Computed values

| formula | space group | method | result |
|---|---|---|---|
| Y2AuSi3 | Fmmm | r2SCAN | imaginary part of the dielectric constant due to interband transitions at 3 eV 15; imaginary part of the dielectric constant due to interband transitions at 5 eV 8.0 |
| Hf4InGeC2 | P-6m2 | r2SCAN | E_f -0.85 eV atom⁻¹ |
| Nb6V3Ni3C2 | Imm2 | r2SCAN | cell volume per atom 13.6 Å³ per atom |
| IrF4 | Fdd2 | HSE06 | largest principal hole effective mass 43 m₀; valence-band density-of-states effective mass 12 m₀; effective density of states at the valence band edge at 300 K 1.1e+21 per cm³ |
| ordered Ge0.5Si0.5 | P-6m2 | r2SCAN | shortest Si–Si distance 2.37 Å; shortest Ge–Si bond length 2.40 Å |
| Ba2N2Te | C2/c | r2SCAN+rVV10 | hole effective mass at 14° from the c axis 2.2 m₀; hole effective mass along the b axis 3.6 m₀; hole effective mass at 14° from the a* axis 16 m₀ |
| Ba3ScRhO6 | R-3c | r2SCAN | average Bader charge of Ba 1.53 e; average Bader charge of Sc 2.01 e; average Bader charge of Rh 1.20 e; average Bader charge of O -1.30 e |
| CaZnCo2F8 | Cmmm | r2SCAN+U | average cobalt spin moment with its induced spin polarisation included 3 μ_B |
| BiPt2O6 | P-31m | r2SCAN | E_f -0.79 eV atom⁻¹ |
| RbNaInCl3 | P21/m | r2SCAN+rVV10 | average atomic basin volume of rubidium from Bader analysis 27.8 Å3; average atomic basin volume of sodium from Bader analysis 10.1 Å3; average atomic basin volume of indium from Bader analysis 34.4 Å3; average atomic basin volume of chlorine from Bader analysis 35.5 Å3 |
| Ba2BiFeSe5 | Pnma | r2SCAN+rVV10 | theoretical energy gap 1.11 eV |
| NbWIr6 | P-6m2 | r2SCAN | imaginary part of the dielectric constant due to interband transitions at 0.5 eV 37; imaginary part of the dielectric constant due to interband transitions at 0.75 eV 27; imaginary part of the dielectric constant due to interband transitions at 1 eV 31; imaginary part of the dielectric constant due to interband transitions at 1.25 eV 25; imaginary part of the dielectric constant due to interband transitions at 1.5 eV 27; imaginary part of the dielectric constant due to interband transitions at 2 eV 31 |
| Y2Zn3Si | Pmc21 | r2SCAN | N_4d(E_F) of Y in states/(eV·Y atom) 0.54; N_3d(E_F) of Zn in states/(eV·Zn atom) 0.010; N_3p(E_F) of Si in states/(eV·Si atom) 0.11 |
| NbCoP2 | Pnma | r2SCAN | CIELAB lightness 74; a* -3; CIELAB b* 3; chroma in the CIE L*a*b* colour space 4 |
| La2Pt3Zn5 | Ibam | r2SCAN | hyperbolic spectral bandwidth Δ(ħω) 0.00 eV; avg. Im ε_inter for λ from 800 to 2500 nm 49 |
| NaPtBr5 | C2/c | r2SCAN+rVV10 | cell volume per atom 27.7 Å³ per atom |